Compound & Method & Remark & Result \\
\hline
B interstitial within a freestanding 1T-PtSe$_2$ monolayer & rev-vdW-DF2 & not checked against measurements & neutral-defect formation energy with μ_B from α-B 1.24 eV \\
Si on W's site beside a vacancy of Se in free-standing monolayer 2H-WSe2 & HSE06 & not checked against measurements & formation energy when neutral (from diamond-structure Si, bcc W and solid Se) 5.15 eV \\
W_ad on free-standing ML 2H-WS$_2$ at 4% tensile biaxial strain & HSE06 & the adatom has sunk in, nearly as a split interstitial; the same atoms are lower as another defect; not checked against measurements & E$_{form}$ (neutral, bcc W reference) 5.41 eV; zero-charge formation energy in W-rich growth conditions 5.41 eV; zero-charge formation energy in S-rich growth conditions 8.00 eV \\
(CH)_S in free-standing monolayer GaS & r2SCAN+rVV10 & not checked against measurements & formation energy when neutral (from graphite, H2 gas and α-S) 3.15 eV \\